Computed values

Q: What does LAK on r²SCAN geometries give for a Zn atom (bonded to 4 O at 1.92 to 2.03 Å) in amorphous In-Zn mixed oxide with a molar In-to-Zn ratio of 1:3 (sample 1, generated by quenching, no defect introduced) (remark: such values missed their lab check; a learned potential made the glass)?
A: The QCC C_Q for Zn-67 is -15.2 MHz.

Q: What does DFT-r2SCAN give for a Zn atom (bonded to 4 O; 2.74 Å from the defect) at interstitial H (charge -1; as H on metal; nearest metals In at 1.8 Å, In at 2.0 Å, Ga at 2.7 Å, Zn at 2.7 Å and Zn at 3.0 Å) in a-InGaZnO4 (remark: such values missed their lab check; a learned potential made the glass; usually not the lowest form at this charge; includes a lasting rearrangement of the glass)?
A: The QCC C_Q for Zn-67 is 17.7 MHz and the quadrupolar asymmetry parameter η_Q is 0.60.

Task: estimate the DFT-r2SCAN result for a Zn atom (bonded to 4 O; 3.31 Å from the defect) at an O vacancy holding one H (charge -1; as H on metal; the missing O was bonded to 1 In, 1 Ga and 2 Zn; nearest metals In at 1.7 Å, In at 2.1 Å, Zn at 2.2 Å, Ga at 2.7 Å and Zn at 3.2 Å) in non-crystalline In–Ga–Zn oxide with [In]:[Ga]:[Zn] = 1:1:2 (remark: such values missed their lab check; a learned potential made the glass; metals trap two of the electrons, and in HSE06 such forms are almost never as stable as charge +1; includes a lasting rearrangement of the glass).
Answer: QCC C_Q for Zn-67 17.6 MHz and quadrupolar asymmetry parameter η_Q 0.51

Task: estimate the r²SCAN with semicore states result for a Zn atom (bonded to 4 O at 1.90 to 2.02 Å) in non-crystalline In–Ga–Zn oxide with [In]:[Ga]:[Zn] = 3:1:2 (sample 3, generated by quenching, no defect introduced) (remark: such values missed their lab check; a learned potential made the glass).
Answer: QCC C_Q for Zn-67 17.0 MHz

Q: What does LAK on r²SCAN geometries give for a Zn atom (bonded to 4 O; 3.21 Å from the defect) at interstitial H (charge -1; as a hydroxyl; nearest metals Zn at 2.3 Å, Zn at 2.3 Å, Zn at 2.6 Å, Zn at 2.7 Å and Zn at 2.9 Å) in amorphous In-Zn mixed oxide with a molar In-to-Zn ratio of 1:5 (remark: such values missed their lab check; a learned potential made the glass; it may ionize in a larger cell; metals trap two of the electrons, and in HSE06 such forms are almost never as stable as charge +1)?
A: The QCC C_Q for Zn-67 is 16.2 MHz.

Q: What does r²SCAN with semicore states give for a Zn atom (bonded to 4 O at 1.90 to 2.10 Å) in non-crystalline In–Ga–Zn oxide with [In]:[Ga]:[Zn] = 1:3:6 (sample 2, generated by quenching, no defect introduced) (remark: such values missed their lab check; a learned potential made the glass)?
A: The QCC C_Q for Zn-67 is 26.3 MHz.

Task: estimate the LAK on r²SCAN geometries result for a Zn atom (bonded to 4 O; 3.19 Å from the defect) at interstitial H (charge +1; as a hydroxyl; nearest metals Zn at 2.3 Å, Zn at 2.5 Å, In at 2.6 Å, Zn at 2.9 Å and In at 2.9 Å) in amorphous In-Zn mixed oxide with a molar In-to-Zn ratio of 1:1 (remark: such values missed their lab check; a learned potential made the glass).
Answer: QCC C_Q for Zn-67 13.7 MHz

Task: estimate the HSE06 on r²SCAN geometries result for a Zn atom (bonded to 4 O; 2.68 Å from the defect) at interstitial H (charge -1; as a hydroxyl; nearest metals In at 2.5 Å, Zn at 2.7 Å, In at 2.7 Å, In at 2.8 Å and In at 3.1 Å) in non-crystalline In–Ga–Zn oxide with [In]:[Ga]:[Zn] = 3:1:1 (remark: such values missed their lab check; a learned potential made the glass; it may ionize in a larger cell; metals trap two of the electrons, and in HSE06 such forms are almost never as stable as charge +1; includes a lasting rearrangement of the glass).
Answer: QCC C_Q for Zn-67 20.9 MHz

Task: estimate the LAK on r²SCAN geometries result for a Zn atom (bonded to 5 O; 3.98 Å from the defect) at an O vacancy holding one H (charge -1; as H on metal; the missing O was bonded to 3 In and 1 Ga; nearest metals Ga at 1.6 Å, In at 1.7 Å, In at 2.3 Å, In at 2.5 Å and Ga at 3.7 Å) in non-crystalline In–Ga–Zn oxide with [In]:[Ga]:[Zn] = 3:2:1 (remark: such values missed their lab check; a learned potential made the glass; it may ionize in a larger cell; metals trap two of the electrons, and in HSE06 such forms are almost never as stable as charge +1).
Answer: QCC C_Q for Zn-67 -24.2 MHz

Q: What does LAK on r²SCAN geometries give for a Zn atom (bonded to 4 O; 2.94 Å from the defect) at an O vacancy holding one H (charge -1; as H on metal; the missing O was bonded to 4 Zn; nearest metals Zn at 1.5 Å, Zn at 1.7 Å, In at 2.1 Å, Zn at 2.7 Å and Zn at 3.3 Å) in non-crystalline In–Ga–Zn oxide with [In]:[Ga]:[Zn] = 1:1:4 (remark: such values missed their lab check; a learned potential made the glass; it may ionize in a larger cell; metals trap two of the electrons, and in HSE06 such forms are almost never as stable as charge +1)?
A: The QCC C_Q for Zn-67 is -14.8 MHz.

Q: What does DFT-r2SCAN give for a Zn atom (bonded to 4 O; 3.32 Å from the defect) at an O vacancy holding one H (charge -1; as H on metal; the missing O was bonded to 1 Ga and 3 Zn; nearest metals Zn at 1.4 Å, Zn at 1.9 Å, Zn at 2.0 Å, Ga at 2.3 Å and Zn at 3.3 Å) in amorphous Ga-Zn mixed oxide with a molar Ga-to-Zn ratio of 1:5 (remark: such values missed their lab check; a learned potential made the glass; it may ionize in a larger cell; metals trap two of the electrons, and in HSE06 such forms are almost never as stable as charge +1)?
A: The QCC C_Q for Zn-67 is 20.0 MHz and the quadrupolar asymmetry parameter η_Q is 0.69.